DFT results

## Ca3Co4Ga2 (C2/m)
r2SCAN results
mean Bader charge (Ca): 1.32 e
mean Bader charge (Co): -0.73 e
mean Bader charge (Ga): -0.51 e

## Eu2O7Sn2 pyrochlore
r2SCAN results
mean Bader charge (Eu): 2.10 e
mean Bader charge (Sn): 2.58 e
mean Bader charge (O): -1.34 e

## Bi2Ti3Zr (C2/m)
r2SCAN results
mean Bader charge (Zr): 0.99 e
mean Bader charge (Ti): 0.57 e
mean Bader charge (Bi): -1.36 e

## C16H16BClFeO3 (P-1)
r²SCAN+rVV10 results
mean Bader charge (Fe): 0.70 e
mean Bader charge (H): 0.05 e
mean Bader charge (B): 1.48 e
mean Bader charge (C): 0.10 e
mean Bader charge (O): -1.28 e
mean Bader charge (Cl): -0.74 e

## BiRhSe (P213)
r2SCAN results
mean Bader charge (Bi): 0.64 e
mean Bader charge (Rh): -0.15 e
mean Bader charge (Se): -0.49 e

## Ba4SnTe5 (I4)
r²SCAN+rVV10 results
mean Bader charge (Ba): 1.40 e
mean Bader charge (Sn): 0.74 e
mean Bader charge (Te): -1.27 e

## InS4Sc2 (Fd-3m)
r2SCAN results
mean Bader charge (Sc): 1.84 e
mean Bader charge (In): 1.21 e
mean Bader charge (S): -1.22 e

## Ca2Ni3P4Pd (P-4m2)
r2SCAN results
mean Bader charge (Ca): 1.40 e
mean Bader charge (Ni): -0.01 e
mean Bader charge (Pd): -0.31 e
mean Bader charge (P): -0.61 e

## Y4GaCTe (Cmcm)
r2SCAN results
mean Bader charge (Y): 1.57 e
mean Bader charge (Ga): -2.27 e
mean Bader charge (C): -2.32 e
mean Bader charge (Te): -1.70 e

## CsF7Rb2Si (P4/mbm)
r2SCAN results
mean Bader charge (Cs): 0.93 e
mean Bader charge (Rb): 0.92 e
mean Bader charge (Si): 3.41 e
mean Bader charge (F): -0.88 e

## La2Ag2O2TeS (P4mm)
r2SCAN results
mean Bader charge (Ag): 0.23 e
mean Bader charge (La): 2.05 e
mean Bader charge (O): -1.35 e
mean Bader charge (Te): -0.82 e
mean Bader charge (S): -1.05 e

## BiLi3O3 (P-1)
r2SCAN results
mean Bader charge (Li): 0.89 e
mean Bader charge (Bi): 1.63 e
mean Bader charge (O): -1.43 e

## Ge2Pt7Ti (I4/mmm)
r2SCAN results
mean Bader charge (Ti): 1.73 e
mean Bader charge (Pt): -0.48 e
mean Bader charge (Ge): 0.81 e

## AuGdIn (P-62m)
r2SCAN results
mean Bader charge (Gd): 1.59 e
mean Bader charge (Au): -1.58 e
mean Bader charge (In): -0.01 e

## Ag2Mg2Rh (Cmmm)
r2SCAN results
mean Bader charge (Mg): 1.57 e
mean Bader charge (Rh): -1.96 e
mean Bader charge (Ag): -0.59 e

## Hf6RhSe2 (P-62m)
r2SCAN results
mean Bader charge (Hf): 0.92 e
mean Bader charge (Rh): -2.26 e
mean Bader charge (Se): -1.63 e

## TlMn2SnO6 (P1)
r²SCAN+U results
mean Bader charge (Tl): 1.60 e
mean Bader charge (Mn): 1.69 e
mean Bader charge (Sn): 2.52 e
mean Bader charge (O): -1.25 e

## CaTi2IrO8 (Cmmm)
r2SCAN results
mean Bader charge (Ca): 1.60 e
mean Bader charge (Ti): 2.34 e
mean Bader charge (Ir): 2.32 e
mean Bader charge (O): -1.07 e

## Ba2CoN2 (C2/m)
r2SCAN results
mean Bader charge (Ba): 1.28 e
mean Bader charge (Co): 0.55 e
mean Bader charge (N): -1.56 e

## Br8InNaSn2 (P2/m)
r²SCAN+rVV10 results
mean Bader charge (Na): 0.87 e
mean Bader charge (In): 1.53 e
mean Bader charge (Sn): 1.21 e
mean Bader charge (Br): -0.60 e

## Fe2Sb2TaV (Pm)
r2SCAN results
mean Bader charge (Ta): 1.15 e
mean Bader charge (V): 1.01 e
mean Bader charge (Fe): -0.71 e
mean Bader charge (Sb): -0.37 e

## AgSn5 (Cmmm)
r2SCAN results
mean Bader charge (Ag): -0.16 e
mean Bader charge (Sn): 0.03 e

## O3Pt2 (Cmmm)
r2SCAN results
mean Bader charge (Pt): 1.29 e
mean Bader charge (O): -0.86 e

## Ta6Mo5Mn (Immm)
r2SCAN results
mean Bader charge (Ta): 0.56 e
mean Bader charge (Mo): -0.61 e
mean Bader charge (Mn): -0.29 e

## Mg4IrCu (I422)
r2SCAN results
mean Bader charge (Mg): 1.43 e
mean Bader charge (Ir): -4.11 e
mean Bader charge (Cu): -1.60 e

## FFeO3Sr2 (P4/nmm)
r²SCAN+U results
mean Bader charge (Sr): 1.62 e
mean Bader charge (Fe): 1.81 e
mean Bader charge (O): -1.39 e
mean Bader charge (F): -0.88 e

## Ba2In4IrNi (Amm2)
r2SCAN results
mean Bader charge (Ba): 1.19 e
mean Bader charge (Ni): -0.69 e
mean Bader charge (Ir): -1.40 e
mean Bader charge (In): -0.07 e

## As5PSr8 (I-4)
r²SCAN+rVV10 results
mean Bader charge (Sr): 1.38 e
mean Bader charge (As): -1.83 e
mean Bader charge (P): -1.91 e

## OS2Tb2 (P21/c)
r2SCAN results
mean Bader charge (Tb): 2.04 e
mean Bader charge (O): -1.40 e
mean Bader charge (S): -1.34 e

## NbNiRu (Amm2)
r2SCAN results
mean Bader charge (Nb): 1.21 e
mean Bader charge (Ni): -0.45 e
mean Bader charge (Ru): -0.76 e

## FrPaS3 (Pm-3m)
r²SCAN+rVV10 results
mean Bader charge (Fr): 0.82 e
mean Bader charge (Pa): 2.35 e
mean Bader charge (S): -1.06 e

## Ba2Ca3Zn2 (Cmmm)
r2SCAN results
mean Bader charge (Ba): 0.69 e
mean Bader charge (Ca): 0.77 e
mean Bader charge (Zn): -1.85 e